First-principles data

At the WC level, a (100) film of SrInP (about 7 Å thick (on the ordered crystal's own axes), with Ba for the outermost Sr) shows a work function φ of 3.10 eV.

At the HISS level, the (11-20) surface of PbSnPo2 in R-3m (4.6 Å film) (remark: doubtful: it includes the strain energy of another functional's geometry) shows a γ_surf of 0.16 J/m².

At the optPBE-vdW level, the Ru2PtAl3(010) surface in Cmmm (12.6 Å film) shows a computed band gap of 0.00 eV.

At the r²SCAN+D3(BJ)+SOC level, the point defect Cd(Pd) (site 4 of 4) in Pd9ZnBi2 in P4/mmm (11.1% Cd) shows a density of states within about 0.4 eV of the Fermi energy of 0.447 states/eV per atom.

According to MACE-MPA-0 (machine-learned potential), Pt substituting for Co in Heusler TiCo2Al in Fm-3m (1 in 16) has an energy of substitution of -0.54 eV.

At the EAM (force field) level, Co6PdPt3Ni6 in Fmm2 shows a bulk modulus K of 194 GPa.

According to MACE-MPA-0 (machine-learned potential), the point defect Li(i)⁰ in TiSn2Pt2Se10 in P3m1 (45-atom cell, from the pure elements) (remark: doubtful: it includes the strain energy of another functional's geometry) has a ΔE_f of -1.62 eV.

According to TM, the point defect W(V) in B2 VRu in Pm-3m (1 in 16) (remark: doubtful: it includes the strain energy of another functional's geometry) has an energy of substitution of 1.13 eV.